Computed values

HSE06 on r2SCAN geometries gives an H atom (neighbours Ga at 1.56 Å (which has 3 O); nearest O at 2.51 and 2.71 Å) at an O vacancy holding one H (charge 0; as H on metal; the missing O was bonded to 3 Ga; nearest metals Ga at 1.7 Å, Ga at 2.5 Å, Ga at 2.7 Å, Ga at 3.2 Å and Ga at 3.7 Å) in amorphous Ga2O3 (a-Ga2O3) (remark: a learned potential made the glass; this form is never the stable one in HSE06) a s-orbital spin population in the atom's PAW sphere of 0.004 electrons.